Computed values

Within GGA-PBEsol, MgCd2ZnO4(010) (C2/m) (6.3 Å thick) is found to have a calculated band-gap energy of 0.15 eV.

WMn2Al(110) (Fm-3m) (4.1 Å thick) was studied in GGA-PBEsol, where its γ_surf equals 2.81 J m⁻².

Within HISS, a 2D sheet of HfTiSe3Te (Pm) (2L) (remark: doubtful) is found to have a calculated band-gap energy of 0.40 eV.

Cs2KVCl6 (Fm-3m) was studied in GGA-PBEsol, where its spin polarisation near the Fermi level equals 100 % and its largest atomic spin magnetic moment equals 1.828 μB.